Computed values

At the r²SCAN level, Rb2TlGaTe4 in I-42m shows a magnetization M of 0.00 μ_B/atom.
At the r²SCAN level, B2 Ba1 Hf1 O6 in R-3, #148 shows a magnetization M of 0.00 μ_B/atom.
At the vdW-DF-cx level, ordered SnSe₀.₅S₀.₅ in P2₁/m, #11 shows a magnetization M of 0.00 μ_B/atom.
At the r2SCAN0 level, Ruddlesden–Popper antiperovskite Li₇O₂Br₃ shows a magnetization M of 0.00 μ_B/atom.
At the PBE level, Sn1 Ta3 in Pm-3n, #223 shows a magnetization M of 0.00 μ_B/atom.
According to r2SCAN+rVV10, Cs2RbAuGe4 in Pmmn has a magnetization M of 0.00 μ_B/atom.
According to r²SCAN, Pd2 Si3 Y3 in Cmcm, #63 has a magnetization M of 0.00 μ_B/atom.
According to r²SCAN, Mn2 N3 Na1 in C2/m, #12 (remark: the magnetic order is undecided) has a magnetization M of 0.00 μ_B/atom.
According to PBE, I1 La1 Pt1 in Pnma, #62 has a magnetization M of 0.00 μ_B/atom.
At the r2SCAN+rVV10 level, Cr2 K1 P2 in I4/mmm, #139 shows a magnetization M of 0.00 μ_B/atom.
According to r²SCAN, La5 S8 Tl1 in I-4, #82 has a magnetization M of 0.00 μ_B/atom.
According to r2SCANh, Pb2ZnWO6 in Imm2 has a magnetization M of 0.00 μ_B/atom.
According to r2SCAN+rVV10, B3 F1 O4 in Pc, #7 has a magnetization M of 0.00 μ_B/atom.
At the r²SCAN level, Ca1 In1 Rh1 in Pnma, #62 shows a magnetization M of 0.00 μ_B/atom.
According to r²SCAN, Cs1 F6 Hg2 in P4/mmm, #123 has a magnetization M of 0.00 μ_B/atom.
At the r²SCAN level, Na1 O3 Ru1 in R-3, #148 shows a magnetization M of 0.00 μ_B/atom.
At the PBE level, EuIrGa2 in Cmcm shows a magnetization M of 1.71 μ_B/atom.
At the optB86b-vdW level, SnP2F2 in Pm shows a magnetization M of 0.00 μ_B/atom.
In the lab, Cu3Mn4ThO12 (Im-3) shows a saturation moment per atom of 0.47 μB (perovskite-like, powder, neutron diffraction). According to PBE+U, Cu3Mn4ThO12 in Im-3 has a magnetization M of 0.55 μ_B/atom.
At the PBE level, Fe8 P1 in R-3, #148 shows a magnetization M of 1.95 μ_B/atom.
According to r²SCAN, Ag3 B1 S3 in R3c, #161 has a magnetization M of 0.00 μ_B/atom.
According to r²SCAN, BaCu2As2 in I4/mmm has a magnetization M of 0.00 μ_B/atom.
According to r2SCAN+U, Ca1 Fe3 O13 P3 in P2₁/m, #11 (remark: the magnetic order is undecided) has a magnetization M of 0.25 μ_B/atom.
At the r²SCAN level, C4 Ta3 Ti1 in Pm-3m, #221 shows a magnetization M of 0.00 μ_B/atom.
At the r2SCAN+U level, Ba1 Ni1 O2 in Fdd2, #43 shows a magnetization M of 0.00 μ_B/atom.
At the r2SCAN+rVV10 level, Cs2LaAuCl6 in Fm-3m shows a magnetization M of 0.00 μ_B/atom.
At the r²SCAN level, CaGd2InN in P4/mmm shows a magnetization M of 0.00 μ_B/atom.
According to r²SCAN, Ba3 Co2 F4 Si2 in I4/mmm, #139 has a magnetization M of 0.18 μ_B/atom.
According to r2SCAN+rVV10, Hg3 Rb2 Se4 in Ibam, #72 has a magnetization M of 0.00 μ_B/atom.
At the r2SCANh level, sulvanite-type Cu₃TaS₄ shows a magnetization M of 0.00 μ_B/atom.
According to PBE, Cs1 Li1 Pt1 in P6₃/mmc, #194 has a magnetization M of 0.00 μ_B/atom.
At the r2SCAN+rVV10 level, Al4V2O11 in P321 shows a magnetization M of 0.00 μ_B/atom.